Calculated properties

According to non-SCC DFTB (tight binding), SiO$_2$ (space group Ia$\bar{3}$d) (-0.75% biaxial strain in the (111) plane) has an E$_{strain}$ of 0.767 meV per atom and an avg. in-plane stress (+ = tension) of -0.977 GPa.

At the HSE06+D3(BJ) level, C$_{14}$N$_2$H$_6$SeS (space group P1) (at 1.5 GPa) shows a calculated bandgap of 2.08 eV.

According to SOGGA11, Ca$_5$Bi$_2$O$_2$ (space group P4/mmm) (+1.2% biaxial strain in the (001) plane) has a threshold energy for strong absorption (10 per micrometer) of 1.832 eV, a reflectivity at 589 nm of 31.58 %, a refractive index at a wavelength of 589 nm of 3.373, an extinction coefficient κ (λ = 589 nm) of 0.774, a refractive index at a wavelength of 193 nm of 0.961 and an extinction coefficient κ (λ = 193 nm) of 1.528.

According to GW (G0W0 from r2SCAN), Mg$_3$SSe$_2$ (space group P3m1) has a calculated E$_g$ (direct) of 4.469 eV.

At the r2SCAN level, AgCu2GaS4 (space group Pmn21) (-3% uniaxial strain along [001]) shows a lattice constant a of 7.684 Å, a lattice constant b of 6.480 Å, a length of lattice vector c of 6.129 Å, a density of 4.711 g cm⁻³, a mean NN distance of 2.280 Å and an average strain perpendicular to the loading direction of 1.083 %.

According to MACE-MPA-0 (machine-learned potential), CoPt$_2$Ni$_5$ (space group I4/mmm) has a cell volume per atom of 12.4 Å3/atom.

At the HSE06 level, CmCl3 (space group P63/m) (+3.6% shear strain between [11-20] and [1-100]) shows a calculated bandgap of 5.42 eV.

According to PBEsol, TaPt$_6$Sb (space group P4/mmm) has a lowest zone-centre optic mode frequency (negative when imaginary) of 14.64 cm⁻¹.